Simulation summary

## α-PbO2-type TiO2 with 1 Zn for Ti and 1 W for Ti in 16 formula units, lowest arrangement found, stress-free, space group P1
r2SCAN+rVV10 results
remark: not checked against measurements; the α-PbO2-type cell's phonons weren't tested
mean bond length of Ti: 1.938 Å
effective coordination number of Ti: 5.5
mean bond length of W: 1.898 Å
effective coordination number of W: 5.6
mean bond length of Zn: 2.054 Å
effective coordination number of Zn: 5.7